{"compound": "Ga₇AlAs₈", "space_group": "R3", "system": "titanium incorporated on the gallium sublattice (site 3 of 3), 1 in 14", "method": "TASK", "total spin magnetic moment of the cell [μ_B]": 1, "largest local spin magnetic moment μ_spin [μ_B]": 0.826}
{"compound": "Sr2HfTiO6", "space_group": "C2/m", "system": "V substituting for Ti, 1 in 4", "method": "r²SCAN", "total spin magnetic moment of the cell [μ_B]": 1, "largest local spin magnetic moment μ_spin [μ_B]": 0.827}